DFT results

According to r²SCAN, hexagonal Ba3Sr4(BO3)3F5 (space group #186) has a ratio of bulk to shear moduli (K/G) of 1.94, a P-wave velocity VP of 5.10 km/s, a transverse sound velocity of 2.82 km/s, an average speed of sound of 3.14 km/s, a Debye temperature of 383 K and a minimum lattice thermal conductivity κ_min of 1.0 W/mK. At the r²SCAN+U level, tetragonal Cs2RbMn2F7 (space group #139) shows a ratio of bulk to shear moduli (K/G) of 2.28, a P-wave velocity VP of 3.96 km/s, a transverse sound velocity of 2.08 km/s, an average speed of sound of 2.33 km/s, a Debye temperature of 265 K and a minimum lattice thermal conductivity κ_min of 0.66 W/mK. At the r²SCAN level, tetragonal La5Zn2Te (space group #140) (remark: metallic, and in good metals electrons carry most of the heat) shows a ratio of bulk to shear moduli (K/G) of 2.15, a P-wave velocity VP of 3.17 km/s, a transverse sound velocity of 1.70 km/s, an average speed of sound of 1.90 km/s, a Debye temperature of 180 K and a minimum lattice thermal conductivity κ_min of 0.37 W/mK. At the r²SCAN level, orthorhombic Ag2GeSeS2 (space group #36) shows a ratio of bulk to shear moduli (K/G) of 3.95, a P-wave velocity VP of 3.79 km/s, a transverse sound velocity of 1.65 km/s, an average speed of sound of 1.86 km/s, a Debye temperature of 194 K and a minimum lattice thermal conductivity κ_min of 0.48 W/mK.